{"formula": "tetradymite (Bi2Te2S)", "sg": "R-3m", "case": "P substituting for Te, 1 in 14", "xc": "HSE06+D3(BJ)", "substitution energy E_sub [eV]": 1.64}
{"formula": "CsGdMnSe3", "sg": "Cmcm", "case": "Sb substituting for Se (next to 2 Mn), 1 in 18", "xc": "PET-OMat-S (machine-learned potential)", "remark": "not the ground state", "substitution energy E_sub [eV]": 2.27}
{"formula": "Ga2Ag2Se3Te", "sg": "C2", "case": "phosphorus on the selenium site (PSe) (site 1 of 2), on 1 of 12 sublattice sites", "xc": "vdW-DF2", "substitution energy E_sub [eV]": 1.20}
{"formula": "USi3", "sg": "Pm-3m", "case": "yttrium on the uranium site (YU), on 1 of 8 sublattice sites", "xc": "HSE", "substitution energy E_sub [eV]": 0.58}
{"formula": "ZnCu2Au", "sg": "Pmm2", "case": "silver on the zinc site (AgZn), on 1 of 8 sublattice sites", "xc": "r²SCAN", "substitution energy E_sub [eV]": 0.53}
{"formula": "Rb3NaW2O8", "sg": "P-3m1", "case": "V substituting for W, 1 in 6", "xc": "r2SCAN+rVV10", "substitution energy E_sub [eV]": 1.77}
{"formula": "Na3Bi", "sg": "P-3c1", "case": "Si substituting for Bi, 1 in 6", "xc": "SCAN+rVV10", "remark": "doubtful: it includes the strain energy of another functional's geometry", "substitution energy E_sub [eV]": 2.41}
{"formula": "Y6Se2S3", "sg": "C2/m", "case": "Hf substituting for Y (next to 6 S), 1 in 18", "xc": "mBEEF", "remark": "doubtful: it includes the strain energy of another functional's geometry", "substitution energy E_sub [eV]": 2.42}
{"formula": "Mg6SrGe2", "sg": "P4/mmm", "case": "arsenic on the germanium site (AsGe), on 1 of 8 sublattice sites", "xc": "HSE", "substitution energy E_sub [eV]": -0.76}
{"formula": "K2TlAsCl6", "sg": "R3", "case": "Sr substituting for K (site 1 of 2), 1 in 6", "xc": "GGA-PBEsol", "substitution energy E_sub [eV]": -0.51}
{"formula": "Hf3Te2", "sg": "I4/mmm", "case": "Na substituting for Hf (13-fold site), 1 in 15", "xc": "r2SCAN+D3(BJ)", "substitution energy E_sub [eV]": 1.41}
{"formula": "NiAs-type ScTe", "sg": "P63/mmc", "case": "bismuth on the scandium site (BiSc), on 1 of 18 sublattice sites", "xc": "BEEF-vdW", "substitution energy E_sub [eV]": 3.37}
{"formula": "Sr2Ca6Ir", "sg": "Fm-3m", "case": "Pd substituting for Ir, 1 in 4", "xc": "GGA-PBEsol", "substitution energy E_sub [eV]": -0.40}
{"formula": "MnRuNiAl", "sg": "F-43m", "case": "Co substituting for Ru, 1 in 8", "xc": "MACE-MPA-0 (machine-learned potential)", "substitution energy E_sub [eV]": 0.01}
{"formula": "In2CuAuTe4", "sg": "I-42m", "case": "mercury on the gold site (HgAu), on 1 of 5 sublattice sites", "xc": "HSE", "remark": "doubtful: it includes the strain energy of another functional's geometry", "substitution energy E_sub [eV]": 0.35}
{"formula": "Al3In3As4Sb2", "sg": "P2", "case": "zinc on the indium site (ZnIn) (next to 2 As and 2 Sb), on 1 of 6 sublattice sites", "xc": "r²SCAN", "substitution energy E_sub [eV]": 0.61}
{"formula": "In2Al5P2As5", "sg": "Cm", "case": "Hg substituting for In (next to 4 As), 1 in 6", "xc": "DFT-LDA", "remark": "doubtful: it includes the strain energy of another functional's geometry", "substitution energy E_sub [eV]": 1.09}
{"formula": "SnAuZr6", "sg": "Pm-3", "case": "indium on the tin site (InSn), on 1 of 4 sublattice sites", "xc": "r²SCAN", "substitution energy E_sub [eV]": 0.53}
{"formula": "Ir2HfSc", "sg": "P4/mmm", "case": "silver on the iridium site (AgIr), on 1 of 16 sublattice sites", "xc": "HSE", "substitution energy E_sub [eV]": 2.10}
{"formula": "quadruple perovskite Al4Mn3YO12", "case": "zinc on the manganese site (ZnMn), on 1 of 6 sublattice sites", "xc": "r²SCAN", "remark": "not the ground state", "substitution energy E_sub [eV]": 2.88}
{"formula": "Ag3Al5", "sg": "P-4m2", "case": "Cd substituting for Ag (next to 4 Ag and 8 Al), 1 in 12", "xc": "HSE", "substitution energy E_sub [eV]": 0.37}
{"formula": "Al3MgCa2", "sg": "R-3m", "case": "tin on the aluminum site (SnAl), on 1 of 24 sublattice sites", "xc": "SevenNet-0 (machine-learned potential)", "substitution energy E_sub [eV]": -0.58}
{"formula": "SrAu2Ga2", "sg": "Cmme", "case": "Ge substituting for Ga (5-fold site), 1 in 12", "xc": "GGA-PBEsol", "substitution energy E_sub [eV]": 0.11}
{"formula": "kesterite ZnCu2GeS4", "sg": "I-4", "case": "indium on the germanium site (InGe), on 1 of 4 sublattice sites", "xc": "HSE", "remark": "doubtful: it includes the strain energy of another functional's geometry", "substitution energy E_sub [eV]": 0.41}